Formula; Symmetry; Case; Theory; Remark; Average electron effective mass [m0]; lab value
Zr2S3Se; -; sheet; DFT-r2SCAN; -; 0.51; -
Ga5AlAs6; #146; -; DFT-PBE; -; 0.03; -
Zn6SeTe5; #156; +2% uniaxial strain along [1-100], other dimensions held; DFT-PBEsol; -; 0.10; -
ScZnAlO4; R3m; -1.2% biaxial strain in the (0001) plane; DFT-r2SCAN; -; 0.44; -
ScAl2BN4; #8; -; optB88-vdW; -; 1.47; -
ScFeCl6; -; 2D sheet; DFT-PBE; doubtful; 3.88; -
PbAgOF; P4/nmm; -; DFT-PBE; -; 0.50; -
rhombohedral barium metatitanate; -; +1.6% uniaxial strain along [0001]; GLLB-SC; -; 1.32; unstrained BaTiO3 (P4mm): electron mass = 6.5 m_e
TlInClBr; #99; -; DFT-r2SCAN; doubtful; 0.19; -
wurtzite gallium monophosphide; -; -0.5% biaxial strain in the (0001) plane; AM05; -; 0.18; unstrained GaP (zincblende, F-43m): electron mass = 0.35 m_e
BaPbZr2O6; #25; +1.6% uniaxial strain along [001]; LAK; -; 0.71; -
BiFe2AlO6; #146; -0.8% biaxial strain in the (0001) plane; DFT-PBE; -; 1.71; -